According to HSE06, an O vacancy with added H near the interface of amorphous HfO2 on amorphous Al2O3 (0.9 Å into the amorphous HfO2 from interface 1) (remark: one site in one model; the passivant doesn't stay bonded at the defect) has a net spin polarization N↑ − N↓ in charge state +2 of 1 μB, a minimum bond length at the H atom (H–O bond), charge state +2 of 0.978 Å, an IAO partial charge on H (charge state +2) of 0.37 e and a largest Hirshfeld-projected spin on any one atom, an Hf atom, charge state +2 of 0.54 μB.

According to PBEsol on r2SCAN geometries, cobalt diffusion by exchange with a vacancy in cubic Al [Fm-3m] (on the Al sublattice, in a pair with one Al vacancy) (remark: the same calculation in r2SCAN missed its lab check on differences between solutes) has an activation energy of diffusion with equilibrium vacancies of 2.10 eV and an E_a for diffusion at constant c_v of 1.41 eV.

At the LAK on r2SCAN geometries level, an O atom (bonded to 4 In; 3.10 Å from the defect) at interstitial H (charge +1; as a hydroxyl; nearest metals Zn at 2.4 Å, In at 2.5 Å, Zn at 2.5 Å, In at 2.9 Å and Zn at 3.1 Å) in a-In-Zn-O (cation ratio In:Zn = 2:1) (remark: such values missed their lab check; a learned potential made the glass) shows an oxygen-17 quadrupolar coupling C_Q of -0.97 MHz.

At the HSE06-D3(BJ)//r2SCAN+rVV10 level, the reaction Mg* + F* + C2H6(g) → Mg(C2H5)* + HF(g) at a top Mg atom (originally bonded to 5 F) on MgF2 surface with (110) orientation (periodic surface cell, 1.58 nm² in area) (remark: not checked against measurements) shows a ligand uptake energy (negative = exothermic) of 3.48 eV.

According to harmonic transition-state theory on rev-vdW-DF2, the reaction MoH2Cp2* → MoH2(Cp)* + (Cp)* on Si-terminated Mo5Si3(110) (remark: this method missed its lab check on barriers; the saddle has no imaginary mode on a rigid slab; DFT didn't follow the whole path) has a log10(k_1/s⁻¹), forward step, T = 200 °C of 10.8, a log10(k_1/s⁻¹), forward step, T = 300 °C of 11.2, a log10(k_1/s⁻¹), forward step, T = 400 °C of 11.6, a base-10 logarithm of the per-site reverse rate constant in s⁻¹ at 300 °C and unit coverages of -2.1 and a log10 of the reaction probability per incident gas molecule at 300 °C of 0.0.

At the PBEsol ΔSCF on r2SCAN+rVV10 geometries level, a Si atom (in a molecule with no bond to the surface; bonded to 4 I) of intact adsorbed SiI4 on amorphous SiO2 with 4.1 OH per nm² (coverage 0.69 per nm²) (remark: its lab check passed, but had no case like this; one small patch, and a learned potential made the glass; the surface is metastable, as it has a lower form) shows a binding energy E_b of the silicon 2p3/2 level with respect to the vacuum level of the surface without adsorbates (calibrated to one measured line) of 107.96 eV and a Si 2p3/2 binding energy shift relative to the substrate peak of -0.62 eV.

According to r2SCAN on r2SCAN+rVV10 geometries, a C atom (in C5HF6O2; bonded to H and 2 C) of reacted hexafluoroacetylacetone (enol) (split into C5HF6O2 (on Hf) and H (on O)) on (001)-oriented monoclinic HfO2 after surface hydroxylation (7.6 × 10¹⁴ OH/cm² in bridging sites) (adsorbate coverage of 0.95 per nm²) (remark: other products may be lower) has a ground-state Bader charge of C of 0.00 e, a Bader charge of C with the core hole (hole charge included) of -1.23 e and an extra electrons in the adsorbate's Bader volumes with the core hole relative to the ground state (overestimate of charge transfer) of 0.11.

According to harmonic transition-state theory on r2SCAN+rVV10//rev-vdW-DF2, the reaction MoO2(acac)2* → MoO(acac)2* + O* on Mo(110) precovered with 9.1 O per nm² (1.75 nm² cell, acac: acetylacetonate) (remark: the same calculation in rev-vdW-DF2 missed its lab check on clean surfaces' barriers; the saddle is mainly another motion than the bond's breaking; may be too fast, as any rise to the separated fragments isn't counted) has a log10(k_1/s⁻¹), forward step, T = 200 °C of 8.3, a log10(k_1/s⁻¹), forward step, T = 300 °C of 9.1, a log10(k_1/s⁻¹), forward step, T = 400 °C of 9.7 and a log10 of the probability of reaction per impinging gas molecule at 300 °C, provided the layer does not block it of 0.0.

According to r2SCAN with a full core hole, an O atom (neighbours Ga at 1.87 Å (which has 5 O), Ga at 1.94 Å (5 O), In at 2.08 Å (5 O)) in a-In-Ga-O (cation ratio In:Ga = 1:5) (melt-quench model no. 6, without defects, 1 eV smearing, energy calibration from the experimental ZnO peak position) (remark: such values missed their lab check; a learned potential made the glass) has an oxygen K-edge photoabsorption onset (defined by σ reaching 0.25 Mb) of 531.84 eV, an O K-edge absorption centroid position in the 528–548 eV window of 538.95 eV, an energy of the 1st of 4 peaks in the oxygen K-edge X-ray absorption spectrum of 533.7 eV, a hν at the 2nd of 4 O K-edge absorption maxima of 536.9 eV, an O K-edge absorption peak energy (3rd of 4 peaks) of 539.1 eV and an O K-edge NEXAFS peak position (4th of 4) of 541.1 eV.

According to LC-ωPBE-D3(BJ)/SMD//B3LYP-D4, the reaction Ge(GeH3)(OH)2-GeH3 + H2O (Ge-Ge cleavage, aqueous, Ge cluster model) (extra explicit H2O: 4, medium: pure water, mechanism: associative) (remark: this method missed its lab check; ωB97M-V's barriers for Ge and SiGe are far above those from measured etch rates) has a Gibbs free energy barrier at 25 °C (largest rise from the reactants or any preceding minimum) of 152.1 kJ/mol and a log10(k_Eyring/s⁻¹) per bond at 25 °C in pure water of -13.8.

According to r2SCAN molecular dynamics, the recoil ejection of SiO2 from the surface of Si0.5Ge0.5(100)-2×1:H (one per dimer atom) + O (3.3 per nm²) (outward-normal kick to the whole SiO2 group incl. shared ligands, 1 Si-Ge, 1 Si-O and 2 O-Si bonds to the surface, Si 2.69 Å below the highest atom, 1.22 nm² cell, 0 K) (remark: not checked against measurements) has an estimated outward kinetic energy E_k retained by SiO after ejection by a recoil of 16.15 eV of 0.32 eV and an estimated outward kinetic energy E_k retained by SiO after ejection by a recoil of 18.92 eV of 4.62 eV.

According to PBEsol on HSE06 geometries, a Cl_O-v_O pair in monoclinic ZrO2 (charge 0, spin 1/2, on the O site with 3 Zr at a mean 2.09 Å and the O site with 3 Zr at a mean 2.09 Å, about C1 symmetry, nucleus: Zr with 7 O at 2.06 to 2.25 Å, 3.36 Å from the atom with the most spin) (remark: not checked against measurements) has a ⁹¹Zr nuclear quadrupole coupling constant (NQCC) of -27.8 MHz.